When intact adsorbed Si2H6 on a-HfO2 (6.7 F/nm²) (adsorbate coverage of 0.84 per nm²) is calculated with r2SCAN on r2SCAN+rVV10 geometries (remark: one small patch, and a learned potential made the glass; the surface is metastable, as it has a lower form), the vacuum-level shift upon adsorption (vs. the adsorbate-free surface) is -0.49 eV.
When reacted Zr(NMe2)4 (split into C4H12F2N2Zr (with F2 from the slab, with no bond to the surface) and 2 × C2H6N (on Si)) on Si(100)-(2×1):F with F–Si–Si–F dimers (adsorbate coverage of 0.85 per nm²) is calculated with r2SCAN on r2SCAN+rVV10 geometries (remark: other products may be lower), the vacuum-level shift upon adsorption (vs. the adsorbate-free surface) is -1.06 eV.